DFT results

1. bare Co(0001), ordered monolayer of the carboxylic acid C9H18O2 (R-COOH → RCOO* + ½ H2, R = octyl), 5.44 molecules per nm², 2 per cell: rev-vdW-DF2 (remark: not checked against measurements; uncertain by about 0.2 μB) spin moment change Δm_s of the FM slab on coating -0.1 μB per molecule